At the HSE06 on r2SCAN geometries level, an H atom (of a hydroxyl; nearest O at 0.992 and 1.71 Å; its O has In at 2.17 Å (which has 6 O), In at 2.19 Å (6 O), In at 2.34 Å (5 O)) at interstitial H (charge -1; as a hydroxyl; nearest metals In at 2.5 Å, In at 2.6 Å, Ga at 2.6 Å, In at 2.6 Å and In at 2.8 Å) in a-In–Ga–Zn–O with cation ratio In:Ga:Zn = 3:2:1 (remark: such values missed their lab check, which had only other elements; a learned potential made the glass; it may ionize in a larger cell; metals trap two of the electrons, and in HSE06 such forms are almost never as stable as charge +1) shows a quadrupole coupling C_Q of ²H of 0.208 MHz and a field-gradient asymmetry η of 0.05. At the rev-vdW-DF2 level, the band of the antisymmetric deformation of CH3 bonded to three Rh (2 modes per cell) at the reacting site after the step InMe3 → InMe2* + Me* on pristine Rh(111) slab (cell covering 1.0 square nanometres) (remark: not checked against measurements; the product may have lower forms) shows an infrared intensity (per cell, field normal to the surface) of 0.1 km/mol. At the PBEsol on HSE06 geometries level, the C–La complex (C_{O}–La_{Hf}) in polar orthorhombic hafnium oxide (Pca2_1, No. 29) (charge 0, spin 1/2, on the O site with 4 Hf at a mean 2.18 Å, about C1 symmetry, nucleus: La with 7 O at 2.28 to 2.77 Å and 1 C at 2.58 Å, part of the defect, 2.58 Å from the atom with the most spin) (remark: the electron may be partly the host's own) shows a net spin on the atom (in its Voronoi cell) of 0.021 electrons. According to CCSD(T)//ωB97X-D3(BJ), the gas-phase dissociative electron attachment e⁻ + S(NMe2)2 → S(NMe2) + NMe2⁻ (remark: not checked against measurements) has a thermochemical threshold energy at 0 K of 1.60 eV. At the RPBE + harmonic transition-state theory on rescaled rev-vdW-DF2 geometries and vibrations level, the outward H diffusion step at the NiSi(010) surface terminated by Ni and Si (axes b < a < c, the most weakly bound atom of an adsorbed layer of 10.4 H atoms/nm² (6 per cell), with the others left on the surface, from its most stable site up to 2.15 Å deep to that on the surface, no tunneling) (remark: not checked against measurements) shows a log10 of the rate constant in s⁻¹ (200 °C) of 10.6, a log10 of the rate constant in s⁻¹ (300 °C) of 11.0 and a log10 of the rate constant in s⁻¹ (400 °C) of 11.3. At the HSE06 on r2SCAN geometries level, an O atom (bonded to 2 Ga and 1 Zn; 2.99 Å from the defect) at interstitial H (charge +1; as a hydroxyl; nearest metals Zn at 2.4 Å, In at 2.5 Å, Zn at 2.6 Å, Ga at 2.8 Å and Zn at 3.5 Å) in a-In–Ga–Zn–O with cation ratio In:Ga:Zn = 1:3:2 (remark: such values missed their lab check; a learned potential made the glass) shows a quadrupole coupling C_Q of ¹⁷O of 5.92 MHz. At the HISS level, the As–Bi complex (As_{Ge}–Bi_{Ge}) in diamond-cubic germanium (μ_tot(q = +2) = 0 μB, μ_tot(q = +1) = 1 μB) (remark: one charge is never the lowest (negative U); the pair isn't bound at some charges; from an extrapolated curve; such barriers missed their lab check, and real ones can be far lower) shows a classical capture barrier from the configuration-coordinate curves (electron capture at charge +2) of 0.39 eV, a Marcus capture barrier (electron capture at charge +2) of 0.16 eV and a Marcus capture barrier (hole capture at charge +1) of 0.36 eV. According to PBEsol + dilute-defect thermodynamics with r2SCAN vibrations, antisite W on the Si sublattice in WSi2 (tungsten disilicide) (I4/mmm, No. 139) (remark: not checked against measurements; may not be converged with the cell's size) has a log10 of the equilibrium concentration per lattice site at 400 °C (stoichiometric crystal) of -32.2, a log10 of the equilibrium concentration per lattice site at 400 °C (0.2 at.% excess Si) of -50.4 and a log10 of the equilibrium concentration per lattice site at 400 °C (0.2 at.% excess W) of -2.7. According to DD-PBE0 on r2SCAN geometries, Ir interstitial in a-HfAl2O5 (defect charge 0, energetically preferred site of each cell, arithmetic mean over cells) (remark: not checked against measurements; a learned potential made the glass; the glass settled further in some cells) has a solution energy (against a free Ir atom) of -2.49 eV. At the r2SCAN+rVV10 level, the reaction Al-O + H2 → Al-H + H-O of one molecule with one Al-O bond in amorphous HfAl2O5 (at one 1.82 Å bond picked as typical, with the attacked Al bonded to 5 O, and the leaving O to 3 Al at angles of 98° and 132° to the bond) (remark: this method missed its lab check on reaction energies; a learned potential made the glass; other bonds change too; the search is unsure in glasses with a metal; the attacked bond doesn't fully break) shows a free energy of reaction (each gas at 1 bar, 25 °C) of 2.12 eV, a free energy of reaction (each gas at 1 bar, 400 °C) of 2.64 eV and a free energy of reaction (each gas at 1 bar, 900 °C) of 3.33 eV. At the r2SCAN ΔSCF on r2SCAN+rVV10 geometries level, a Hf atom (bonded to 4 N, and to C of the surface) of intact adsorbed Hf(NMe2)4 on non-passivated (11-20) surface of 4H-SiC (adsorbed at a surface density of 0.93 × 10¹⁴ per cm²) (remark: its lab check passed, but had no case like this; partly dissociated, with a bond stretched by over 18%; its calibration, in a metal, may not carry over; less sure, as electrons probably drifted into a level that the hole pulls down; less sure for a transition metal in a compound) shows a core-level Hf 4f7/2 binding energy (from the vacuum level of the adsorbate-free surface, calibrated to one measured line) of 22.30 eV. At the HSE06-D3//r2SCAN+rVV10 level, HCOOH on bare hex-La2O3(0001) (coverage 0.83 per nm², reacted: split into CHO2 (on La) and H (on O), 1 O-H bond opened) (remark: other products may be lower) shows a reactive adsorption energy from the gas (negative if exothermic) of -2.00 eV. According to DFT (r2SCAN), the Σ11 (332)[1-10] symmetric tilt grain boundary in rock-salt HfN (remark: not checked against measurements) has a work of cleaving the perfect crystal on the boundary's planes of 4.92 J/m². At the r2SCAN-D4/SMD//B3LYP-D4 level, Si-C bond oxidation by H2O2(aq) (low-k organosilicate, cluster model Si(OH)2F-CH3) (extra explicit H2O: 3, etchant: 1 mol/L, reaction type: multistep oxidation) (remark: this method missed its lab check; in ωB97M-V/SMD it lies below a neighboring minimum, so is no barrier from that side) shows a Gibbs energy of the first transition state relative to the separated reactants (Si-O forms and H transfer, 25 °C) of 49.2 kJ/mol. According to CCSD(T)//ωB97X-D3(BJ), Nb(CH3O)2Cl3 + CH3OH → Nb(CH3O)3Cl2 + HCl (gas-phase protonolysis) (remark: the same calculation in ωB97M-V missed its lab check on transition metals' reaction enthalpies) has a reaction enthalpy at 298 K of -10.1 kJ/mol. According to DD-r2SCAN, a Fe dopant on a Ti site in anatase (titanium dioxide) (μ_tot(q = 0) = 4 μB, μ_tot(q = -1) = 5 μB) (remark: the host also self-traps holes; such values missed their lab check) has a vertical emission energy if radiative (hole capture at charge -1) of 0.17 eV and a vertical photoionization energy (hole release from charge 0) of 2.42 eV. According to DFT (r2SCAN), a Zn atom (bonded to 5 O; 3.66 Å from the defect) at an O vacancy holding one H (charge +1; as H on metal; the missing O was bonded to 2 In and 2 Zn; nearest metals In at 1.8 Å, In at 2.1 Å, Zn at 2.4 Å, Zn at 2.7 Å and Zn at 2.9 Å) in amorphous In-Ga-Zn oxide (In:Ga:Zn = 5:1:6) (remark: not checked against measurements; a learned potential made the glass; includes a lasting rearrangement of the glass; without the cell's charged background, about 0.2 eV higher per unit of positive charge; with the core hole its sign may differ) has an initial-state Zn 1s binding-energy shift (relative to its element's mean in the defect-free film) of -0.66 eV and an initial-state Zn 1s binding-energy shift (relative to the same atom without the defect) of 0.02 eV. At the HSE06 (partly with r2SCAN force constants) + T-matrix and Boltzmann transport level, a Ge dopant on a Zn site in ZnInGaO4 (indium gallium zinc oxide) (R3m, No. 160) (ordered host, 1×10²⁰ defects per cm³ in charge state +2, excluding free-carrier scattering) (remark: the same calculation in r2SCAN missed its lab check on dopants that give free carriers; the real, disordered material conducts heat much less well) shows a mean phonon-defect scattering rate from the mass change alone (1.5 THz) of 0.0067 ns⁻¹ and a mean phonon-defect scattering rate from the mass change alone (4 THz) of 1.9 ns⁻¹. According to r2SCAN+rVV10, the etch step (*Si)(*SiH)2SiH + NF2(g) → (*Si)(*SiH)2Si• + NHF2(g) (NF2• taking H) on H/Si(110) at a coverage of one H on every top-layer Si atom (computational cell spanning 1.25 nm² in the surface plane) has a zero-point correction to the activation barrier (from the adsorbed state) of -0.05 eV, a zero-point correction to the transition-state energy (relative to the separated reactants) of -0.04 eV, a zero-point correction to the adsorption energy before reaction of 0.02 eV and a zero-point correction to the reaction energy (from the separated reactants to the separated products) of 0.15 eV. According to r2SCAN+rVV10, the band of the symmetric Si-H stretch of SiH3 bonded to Si (one mode per cell) at the reacting site after the step SiH4(g) → SiH3* + H* (at the two atoms of one dimer (bare Si and bare Si)) on clean Si0.25Ge0.75(001)-2×1 (2.5 nm² cell) (remark: not checked against measurements; the product may have lower forms) has an infrared intensity (per cell, field normal to the surface) of 8.4 km/mol. According to DFT (r2SCAN), Br diffusing interstitially in Cu (copper) (Fm-3m, No. 225) (via kick-out of Cu by Br, at the highest saddle point of the 3D diffusion path, Br coordinated by 12 Cu, host Cu displaced from its lattice sites) (remark: rough, from a coarse k-mesh) has a relaxation volume of 34.8 Å³. According to hybrid DFT (HSE06), the Sc–Sr complex (Sc_{Hf}–Sr_{Hf}) in HfZrO4 (HZO) (Pc, No. 7) (ordered alloy, lowest-energy configuration for each charge state) (remark: the pair may not be bound; not checked against measurements) has a transition level above valence band (-1/-3) of 1.62 eV, a pressure coefficient of the transition level's height above the valence band (-1/-3) of 7 meV/GPa and a pressure coefficient of the transition level's depth below the conduction band (-1/-3) of 3 meV/GPa. At the hybrid DFT (HSE06) level, a Co dopant on a B site in BN (boron nitride) (F-43m, No. 216) (charge -1, spin 3/2, about Td symmetry, nucleus: N with 4 B at 1.56 to 1.58 Å, 3.0 Å from the atom with the most spin, mean of 12 alike) shows an isotropic ¹⁴N hyperfine coupling a of 0.33 MHz, an axial ¹⁴N hyperfine coupling b (A∥ = a + 2b) of 0.20 MHz, a quadrupole coupling eQVzz/h of ¹⁴N of -0.18 MHz, a field-gradient asymmetry η of 0.73, a net spin on the atom (in its Voronoi cell) of 0.005 electrons and a net p spin on the atom (in its PAW sphere) of 0.003 electrons. According to LC-ωPBE-D3(BJ)/SMD//B3LYP-D4 with no outer waters, the aqueous conversion of [Au(C10H13N2O8)(OH)]⁻ (distorted square pyramidal, singlet, ligand bound by 2 amine N and 2 carboxyl O, protonated at carboxyl O) to [Au(C10H13N2O8)(OH)]⁻ (square planar, singlet, ligand bound by 2 amine N and 1 carboxyl O, protonated at carboxyl O) (ligand, in any protonation state: ethylenediaminetetraacetate) (remark: not checked against measurements) has a standard Gibbs energy change at 25 °C of 6.8 kJ/mol. At the r2SCAN ΔSCF on r2SCAN+rVV10 geometries level, a Cl atom (in ClMoO2; bonded to Mo, and to Ga of the surface) of reacted MoO2Cl2 (split into ClMoO2 (on Ga and O) and Cl (on Ga)) on beta-Ga2O3 (010) (clean surface) (adsorbed at a surface density of 0.73 × 10¹⁴ per cm²) (remark: its lab check passed, but had no case like this; the surface is metastable, as it has a lower form; other products may be lower) shows a core-level Cl 2p3/2 binding energy (from the vacuum level of the adsorbate-free surface, calibrated to one measured line) of 205.01 eV. At the DFT (r2SCAN) level, an O atom (bonded to 2 In and 1 Ga; 3.09 Å from the defect) at interstitial H (charge -1; as H on metal; nearest metals In at 1.8 Å, In at 2.0 Å, In at 3.0 Å, In at 3.4 Å and Ga at 3.5 Å) in amorphous oxide of In and Ga in the atomic ratio 2:1 (remark: such values missed their lab check; a learned potential made the glass; usually not the lowest form at this charge; includes a lasting rearrangement of the glass) shows a quadrupole coupling C_Q of ¹⁷O of 5.29 MHz and a field-gradient asymmetry η of 0.21. According to r2SCAN ΔSCF on HSE06 geometries, an Al atom (bonded to 5 O at 1.75 to 2.08 Å; bonded to the added O; 2.1 Å into the amorphous Al2O3 from the interface) at interstitial O (charge -2; 0.3 Å into the amorphous Al2O3 from the interface) in a stack of non-crystalline Al2O3 layer over a non-crystalline InGaZn4O7 underlayer (remark: atoms' shifts narrowly missed their lab check; one small model of the interface; includes a wider rearrangement of the stack; atoms move off their sites; the frozen core made Al's shifts 12% off in test molecules) has a core-level Al 2p binding-energy shift (relative to the same atom without the defect) of -1.41 eV. According to PBEsol on HSE06 geometries, N on O's site next to interstitial H in cubic Y2O3 (Ia-3) (charge -1, spin 1/2, about C1 symmetry, nucleus: Y with 5 O at 2.24 to 2.39 Å, 1 N at 2.43 Å and 1 H at 2.53 Å, with the most spin) (remark: this charge is never the stable one) has a net spin on the atom (in its Voronoi cell) of 0.142 electrons. At the DFT (r2SCAN) level, SiO2 (P41212) (α-cristobalite structure, in tension along [001], other stresses relaxed) (remark: this method missed its lab check; in r2SCAN an instability sets in before the peak; the crystal gives way abruptly) shows an ideal tensile strength (first peak of the true stress) of 62.0 GPa. At the G0W0@ωB97X-D3(BJ)//ωB97X-D3(BJ) level, gaseous TeI2 (name: tellurium diiodide) shows a binding energy of occupied level 1 (counted from the highest, with levels of like energy grouped) of 8.2 eV. At the hybrid DFT (HSE06) level, Au on Ti's site in tetragonal SrTiO3 (I4/mcm) (net spin 0 μB at charge -1 and 1 μB at charge -2) (remark: one charge is never the lowest (negative U); depends on the cell's size; may include a distortion of the host itself; from an extrapolated curve; such barriers missed their lab check, and real ones can be far lower) shows a classical capture barrier from the configuration-coordinate curves (hole capture at charge -2) of 0.39 eV. According to harmonic transition-state theory on RPBE//rev-vdW-DF2, the dissociation of adsorbed CHCHCCHO into adsorbed CHCHCCH and O on Ir(100) (remark: the barrier may be too low, as DFT didn't follow the whole path) has a log10 of the forward rate constant in s⁻¹ (200 °C) of 2.2, a log10 of the forward rate constant in s⁻¹ (300 °C) of 4.2, a log10 of the forward rate constant in s⁻¹ (400 °C) of 5.5 and a log10 of the backward rate constant in s⁻¹ (300 °C, per site at unit coverages) of 3.0.